We ran r²SCAN on a neutral Li interstitial in beta-Si3N4 (space group P63/m) (28-atom cell, Si-rich) (remark: doubtful: it includes the strain energy of another functional's geometry) and found that its formation energy is 2.67 eV.